DFT results

crystal	symmetry	system	functional	remark	result	measured
Nb$_{2}$Si$_{2}$Ta	P4/mbm, #127	(100) surface, d$_{slab}$ = 6.7 Å	HSE06 hybrid DFT	doubtful: it includes the strain energy of another functional's geometry	surface energy γ 2.81 J/m²	-
AsIn$_{3}$Sb$_{2}$	Cmc2$_{1}$, #36	-	HSE06 hybrid DFT	-	density of electronic states g(E) within roughly 0.4 eV on either side of the Fermi level 0.278 states/eV per atom	-
GaPbIO6	P312	(11-20) surface, 5.2 Å film	DFT (PBEsol)	-	ionisation energy 6.51 eV	-
Co$_{2}$GeMoSi$_{2}$Ti$_{3}$	Pm, #6	-	r2SCAN meta-GGA	-	density of electronic states g(E) within roughly 0.4 eV on either side of the Fermi level 0.535 states/eV per atom	-
ScPtZn	P31m	neutral Sc-on-Zn antisite, 27-atom cell, from the pure elements	HSE06 hybrid DFT	doubtful: it includes the strain energy of another functional's geometry	formation energy E$_{f}$ -0.31 eV	-
Al$_{4}$O$_{7}$Sr	C2/c, #15	-	vdW-DF3-opt1	-	calculated largest energy gap near the Fermi level 3.768 eV; calculated HOMO-LUMO gap 3.768 eV	Al4O7Sr (C2/c): optical gap = 5.11 eV (powder, doped with 15% Dy3+, combustion synthesis, UV absorption)
Al$_{3}$GaInSb$_{5}$	Cm, #8	(010) surface, d$_{slab}$ = 8.8 Å	r2SCAN meta-GGA	-	surface energy γ 0.58 J/m²	-
AsC$_{2}$SbSc$_{4}$	Amm2, #38	-	vdW-DF-cx	-	density of electronic states g(E) within roughly 0.4 eV on either side of the Fermi level 0.294 states/eV per atom	-
Mg2NiAg	Fm-3m	(110) surface, 6.7 Å film	r2SCAN meta-GGA	-	average distance from each atom to its closest neighbor 2.664 Å; film thickness (nucleus to nucleus) 4.617 Å; shortest interatomic distance d$_{min}$ 2.548 Å	-
CdHg$_{2}$Te$_{5}$Zn$_{2}$	I$\bar{4}$m2, #119	(100) surface, d$_{slab}$ = 6.7 Å	HSE06 hybrid DFT	-	average distance from each atom to its closest neighbor 2.702 Å; film thickness (nucleus to nucleus) 4.995 Å; shortest interatomic distance d$_{min}$ 2.618 Å	-
Lu$_{4}$O$_{3}$S$_{5}$	Cm, #8	-	r2SCAN+D4	-	static relative permittivity 13.7	-
Mg3MnO4	I4/mmm	(100) surface, 8.5 Å film	r2SCAN+rVV10	not the ground state	highest spin moment of any atom 4.324 Bohr magnetons	-